{"formula": "monoclinic Pm3Os2O10", "sg": "No. 12", "xc": "DFT-r2SCAN", "closest Os–O contact distance [Å]": 1.90, "closest Pm–O contact distance [Å]": 2.36}
{"formula": "orthorhombic CuPdAsSe2", "sg": "No. 36", "xc": "DFT-r2SCAN", "closest Cu–Se contact distance [Å]": 2.35, "closest As–Se contact distance [Å]": 2.42, "closest Pd–As contact distance [Å]": 2.51}
{"formula": "monoclinic La4GaTeSe2", "sg": "No. 10", "xc": "r2SCAN+rVV10", "closest La–Se contact distance [Å]": 3.05, "closest La–Ga contact distance [Å]": 3.08, "closest La–Te contact distance [Å]": 3.19}
{"formula": "rhombohedral FrRbAt2", "sg": "No. 166", "xc": "r2SCAN+rVV10", "closest Rb–At contact distance [Å]": 3.76, "closest Fr–At contact distance [Å]": 3.97}
{"formula": "hexagonal ZrMnGe", "sg": "No. 189", "xc": "DFT-r2SCAN", "closest Mn–Ge contact distance [Å]": 2.55, "closest Zr–Ge contact distance [Å]": 2.81}
{"formula": "monoclinic KMn(CO3)(PO4)", "sg": "No. 4", "xc": "r2SCAN+U", "closest C–O contact distance [Å]": 1.22, "closest P–O contact distance [Å]": 1.52, "closest Mn–O contact distance [Å]": 1.87, "closest K–O contact distance [Å]": 2.79}
{"formula": "cubic IrZn6", "sg": "No. 225", "xc": "DFT-r2SCAN", "closest Ir–Zn contact distance [Å]": 2.64}
{"formula": "tetragonal FeNi4Al5", "sg": "No. 123", "xc": "DFT-r2SCAN", "closest Ni–Al contact distance [Å]": 2.47, "closest Fe–Al contact distance [Å]": 2.55}
{"formula": "KMoSbO5", "sg": "P21/c", "xc": "DFT-r2SCAN", "closest Mo–O contact distance [Å]": 1.73, "closest Sb–O contact distance [Å]": 1.97, "closest K–O contact distance [Å]": 2.69}
{"formula": "tetragonal Mn2RuIr9", "sg": "No. 123", "xc": "DFT-r2SCAN", "d_NN(Ir–Ir) [Å]": 2.69, "closest Mn–Ir contact distance [Å]": 2.69, "closest Ru–Ir contact distance [Å]": 2.69}
{"formula": "tetragonal MgHfZr6", "sg": "No. 123", "xc": "DFT-r2SCAN", "closest Hf–Zr contact distance [Å]": 3.18, "d_NN(Zr–Zr) [Å]": 3.18, "closest Mg–Zr contact distance [Å]": 3.19}
{"formula": "tetragonal Ca4AuIn3", "sg": "No. 123", "xc": "DFT-r2SCAN", "closest Ca–Au contact distance [Å]": 3.15, "closest Ca–In contact distance [Å]": 3.30}
{"formula": "monoclinic C6H7NO3", "sg": "No. 11", "xc": "r2SCAN+rVV10", "closest C–H contact distance [Å]": 1.08, "closest C–O contact distance [Å]": 1.22, "closest C–N contact distance [Å]": 1.32}
{"formula": "orthorhombic Ca2Ru2Ga", "sg": "No. 71", "xc": "DFT-r2SCAN", "d_NN(Ru–Ru) [Å]": 2.37, "closest Ru–Ga contact distance [Å]": 2.56, "closest Ca–Ru contact distance [Å]": 3.10}
{"formula": "orthorhombic Re2O5(SO4)2", "sg": "No. 57", "xc": "r2SCAN+rVV10", "closest S–O contact distance [Å]": 1.41, "closest Re–O contact distance [Å]": 1.67}
{"formula": "SrTiAsF", "sg": "P4/nmm", "xc": "DFT-r2SCAN", "closest Sr–F contact distance [Å]": 2.48, "closest Ti–As contact distance [Å]": 2.64}
{"formula": "Cu2F3", "sg": "P-1", "xc": "r2SCAN+U", "closest Cu–F contact distance [Å]": 1.89}
{"formula": "MgCuAs", "sg": "P63mc", "xc": "DFT-r2SCAN", "closest Cu–As contact distance [Å]": 2.49, "closest Mg–Cu contact distance [Å]": 2.67}
{"formula": "Ba2Ir2Sn2B", "sg": "C2/m", "xc": "DFT-r2SCAN", "closest Ir–B contact distance [Å]": 1.93, "closest Ir–Sn contact distance [Å]": 2.65, "closest Ba–B contact distance [Å]": 3.12}
{"formula": "orthorhombic ScAlSn", "sg": "No. 63", "xc": "DFT-r2SCAN", "closest Al–Sn contact distance [Å]": 2.88, "closest Sc–Sn contact distance [Å]": 2.92}
{"formula": "tetragonal Ba4SrZn", "sg": "No. 123", "xc": "DFT-r2SCAN", "closest Ba–Zn contact distance [Å]": 3.53, "d_NN(Ba–Ba) [Å]": 3.80, "d_NN(Sr–Sr) [Å]": 4.22}
{"formula": "rhombohedral Ta2CrCo3", "sg": "No. 166", "xc": "DFT-r2SCAN", "closest Cr–Co contact distance [Å]": 2.40, "closest Ta–Co contact distance [Å]": 2.81}
{"formula": "orthorhombic GaNb3O9", "sg": "No. 26", "xc": "DFT-r2SCAN", "closest Nb–O contact distance [Å]": 1.77, "closest Ga–O contact distance [Å]": 1.86}
{"formula": "monoclinic Cu3(OH)2F4", "sg": "No. 14", "xc": "DFT-r2SCAN", "closest O–H contact distance [Å]": 0.99, "closest H–F contact distance [Å]": 1.68, "closest Cu–F contact distance [Å]": 1.90}